With r2SCAN with independent particles and HSE06's gap, at long wavelengths, we obtain for chalcopyrite AlCuTe2 (gap: HSE06, wavelength: 800, thickness: 500) a long-wave refractive index by independent particles of 2.82 and a long-wave birefringence by independent particles of 0.010. Experiment gives it a refractive index of 3.3 (chalcopyrite).
Calculations on NaLaSn2S4 in I-4m2 (gap: own, wavelength: 589, thickness: 500) with r2SCAN with independent particles and r2SCAN+rVV10's gap, at long wavelengths yield a long-wave refractive index by independent particles of 3.79 and a long-wave birefringence by independent particles of 1.011.